Cu3VSe3S (R3m, no. 160) by PBEsol -> V/N 20.4 Å^3/atom
HfPdAl (F-43m, no. 216), (110) surface plane, 8.7 Å thick by LDA (remark: doubtful: it includes the strain energy of another functional's geometry) -> γ_surf 1.75 J/m^2
face-centered cubic Ti, (110) surface plane, 11.5 Å thick by r2SCAN -> WF 3.29 eV; vs observed: Ti (P63/mmc): work function = 4.1 eV (photoelectric)
HfCl4 (P2/c) by PBE0@PBE -> theoretical band gap E_g 6.20 eV
Sr4Nb2TiPbO12 (P4/mmm) by PBE -> formation energy -2.70 eV atom⁻¹
ZrSn3Se8 (P-3m1, no. 164), two-dimensional crystal, thickness of 2 layers by r2SCAN+D3(BJ) -> effective mass of electrons 0.30 m_e
Ti3Al5 (Pmmm, no. 47), point defect Va(Ti)^× (next to 10 Al and 2 Ti), periodic cell with 32 atoms by PBEsol -> average outward relaxation of the first-neighbor shell around the defect -0.027 Å, maximum host-atom displacement 0.106 Å
rocksalt SnSe (Fm-3m, no. 225), (001) surface plane, 8.9 Å thick by PET-MAD-S 1.6 (machine-learned potential) -> γ_surf 0.30 J/m^2
Ta3Se3S (Cm, no. 8) by PBE -> crystallographic density D_x 10.04 g cm⁻³, mean distance to the closest neighbouring atom 2.586 Å, lattice parameter along the a axis 14.02 Å, unit-cell parameter b 3.316 Å, c lattice constant 6.286 Å, lattice parameter β (conventional cell) 113.3 °
Mn3Ge (Pm-3m, no. 221), point defect Va(Ge)^×, Mn-rich limit, 32-atom supercell by SevenNet-l3i5 (machine-learned potential) -> defect formation energy 2.70 eV
ordered Sn0.5GeSi1.5N4 (Pm, no. 6), point defect Va(N)^× (site 1 of 8), 28-atom supercell, referenced to the pure elements by PET-OMat-S (machine-learned potential) -> defect formation energy 3.10 eV
Ge4Si3C (Pm, no. 6) by GFN1-xTB (tight binding) (remark: doubtful: it relaxed to a cell whose proportions differ from the given one's by over 8%) -> DOS near E_F (about ±0.4 eV) 0.480 states/eV per atom
ordered Sn0.625Si0.25Ge0.125 (I-42m, no. 121) by PBE+D3 (remark: doubtful: it includes the strain energy of another functional's geometry) -> excess enthalpy over a mechanical mixture of P-4m2 SiGe3 and P-4m2 Sn3Si 16.24 meV per atom
LiC (Immm, no. 71), (010) surface plane, 9.6 Å thick by PBEsol -> ionization energy 6.17 eV
ordered Ta0.5Nb0.5N (P-6m2, no. 187) by PET-OMat-S (machine-learned potential) -> lowest q = 0 optical phonon frequency ν_opt (minus sign if imaginary) 170.3 cm^-1
Bi2Br3I3 (Cm), sheet, 2 layers by PBE+D3(BJ) (remark: doubtful) -> CBM depth below vacuum 3.99 eV
Hf5CN4 (I4/m, no. 87), point defect H(i)^×, periodic cell with 30 atoms by PBE -> maximum host-atom displacement 0.137 Å
Y2ScInF12 (I-42m, no. 121) by SevenNet-l3i5+D3(BJ) (machine-learned potential) (remark: doubtful: the cell and its end members may not have kept one structure) -> excess enthalpy over a mechanical mixture of C2 YScF6 and C2 YInF6 -1.623 meV per atom
Ga3Al2As4Sb (Imm2), (010) surface, 8.3 Å film by r2SCAN (remark: doubtful: it includes the strain energy of another functional's geometry) -> γ_surf 0.69 J/m^2
Sn2PbSiGe4 (Pm, no. 6), point defect Bi(Sn) (next to 4 Ge), 12.5% Bi doping by r2SCAN -> lattice parameter along the a axis 7.042 Å, unit-cell parameter b 4.286 Å, c lattice constant 7.375 Å, ⟨d⟩ from the doped site to its 4 NNs 2.759 Å, change in cell volume per atom 1.198 %
NiAs-type NiBi (P63/mmc), neutral H interstitial, 32-atom cell by r2SCAN -> maximum host-atom displacement 0.176 Å
Bi2InSbTe6, Pb substituting for Bi (site 2 of 2) in a sheet, 1 in 4 by HSE03 (remark: doubtful) -> WF 5.56 eV
Al2Cd (I4/mmm, no. 139), (100) surface plane, 6.1 Å thick by PBEsol -> WF 4.35 eV
MoSSe (P3m1), neutral Se vacancy (site 1 of 4), 36-atom cell, from the pure elements by LDA (remark: doubtful: it includes the strain energy of another functional's geometry) -> defect formation energy 2.87 eV